| Formula | Space group | Method | Result |
|---|---|---|---|
| NaInTe₂ | P-3m1 | PET-OMat-S (machine-learned potential) | Hill shear modulus 10.40 GPa; Young's modulus (Voigt–Reuss–Hill average) 27.71 GPa; single-crystal elastic constant C11 47.18 GPa; single-crystal elastic constant C12 24.35 GPa; single-crystal elastic constant C13 16.01 GPa; single-crystal elastic constant C33 41.68 GPa |
| NaTlAu₂Te₂ | P-3m1 | GGA-PBEsol | Hill shear modulus 13.18 GPa; Young's modulus (Voigt–Reuss–Hill average) 35.41 GPa; single-crystal elastic constant C11 99.67 GPa; single-crystal elastic constant C12 70.76 GPa; single-crystal elastic constant C13 17.67 GPa; single-crystal elastic constant C33 27.80 GPa |
| Ag₂AlBTeSe₃ | P1 | r²SCAN | Hill shear modulus 18.94 GPa; Young's modulus (Voigt–Reuss–Hill average) 51.04 GPa; maximum phonon frequency at Γ (simulation cell) 536.5 1/cm; mixing enthalpy with respect to I-4 Ag₂AlBSe₄ and I-4 Ag₂AlBTe₄ 9.522 meV atom⁻¹; Poisson's ratio from the Hill-averaged bulk and shear moduli 0.347; longitudinal acoustic velocity (polycrystalline average) 3.821 km/s |
| Ag3PdNi | P2/m | SevenNet-0 (machine-learned potential) | Hill shear modulus 29.16 GPa; Young's modulus (Voigt–Reuss–Hill average) 81.21 GPa; maximum phonon frequency at Γ (simulation cell) 217.4 1/cm; mixing enthalpy with respect to R-3m Pd₄Ni and R-3m Ag₄Ni -25.22 meV atom⁻¹; Poisson's ratio from the Hill-averaged bulk and shear moduli 0.393; longitudinal acoustic velocity (polycrystalline average) 4.024 km/s |
| Ti₂Cu₂C | R-3m | MACE-MPA-0 (machine-learned potential) | Hill shear modulus 46.15 GPa; Young's modulus (Voigt–Reuss–Hill average) 124.0 GPa; single-crystal elastic constant C11 194.7 GPa; single-crystal elastic constant C12 80.65 GPa; single-crystal elastic constant C13 108.5 GPa; single-crystal elastic constant C33 208.7 GPa |
| RhIr₂Al₃ | P4/mmm | PET-OMat-S (machine-learned potential) | Hill shear modulus 101.7 GPa; Young's modulus (Voigt–Reuss–Hill average) 263.5 GPa; single-crystal elastic constant C11 323.8 GPa; single-crystal elastic constant C12 160.0 GPa; single-crystal elastic constant C13 162.3 GPa; single-crystal elastic constant C33 313.6 GPa |
| ScYIr₄ | F-43m | PET-MAD-S 1.6 (machine-learned potential) | Hill shear modulus 74.86 GPa; Young's modulus (Voigt–Reuss–Hill average) 197.5 GPa; single-crystal elastic constant C11 254.2 GPa; single-crystal elastic constant C12 146.2 GPa; single-crystal elastic constant C44 93.16 GPa; Poisson's ratio from the Hill-averaged bulk and shear moduli 0.319 |
| Cd₃Pt₆CoNi₂ | C2/m | MACE-MPA-0 (machine-learned potential) | Hill shear modulus 59.27 GPa; Young's modulus (Voigt–Reuss–Hill average) 158.8 GPa; Poisson's ratio from the Hill-averaged bulk and shear moduli 0.340; longitudinal acoustic velocity (polycrystalline average) 4.034 km/s; isotropic aggregate VS 1.988 km/s; Debye temperature from elastic constants 266.3 K |
| NiAgIn4 | P4/mmm | PET-OMat-S (machine-learned potential) | Hill shear modulus 25.52 GPa; Young's modulus (Voigt–Reuss–Hill average) 65.96 GPa; single-crystal elastic constant C11 90.25 GPa; single-crystal elastic constant C12 36.53 GPa; single-crystal elastic constant C13 37.78 GPa; single-crystal elastic constant C33 73.85 GPa |
| B₅P₂As₂Sb | R3m | MACE-MPA-0 (machine-learned potential) | Hill shear modulus 68.40 GPa; Young's modulus (Voigt–Reuss–Hill average) 178.3 GPa; single-crystal elastic constant C11 242.9 GPa; single-crystal elastic constant C12 96.39 GPa; single-crystal elastic constant C13 95.56 GPa; single-crystal elastic constant C33 304.0 GPa |
| Zn₂Hg₂SSe₂Te | Pmm2 | Stillinger-Weber (force field) | Hill shear modulus 24.59 GPa; Young's modulus (Voigt–Reuss–Hill average) 65.38 GPa; maximum phonon frequency at Γ (simulation cell) 411.9 1/cm; mixing enthalpy with respect to Pmm2 Hg₄SSe₂Te and Pmm2 Zn₄SSe₂Te 16.35 meV atom⁻¹; Poisson's ratio from the Hill-averaged bulk and shear moduli 0.330; longitudinal acoustic velocity (polycrystalline average) 3.769 km/s |
| Sc₂HfPt₂ | P-3m1 | PET-MAD-S 1.6 (machine-learned potential) | Hill shear modulus 49.27 GPa; Young's modulus (Voigt–Reuss–Hill average) 130.8 GPa; single-crystal elastic constant C11 199.4 GPa; single-crystal elastic constant C12 102.2 GPa; single-crystal elastic constant C13 93.87 GPa; single-crystal elastic constant C33 162.4 GPa |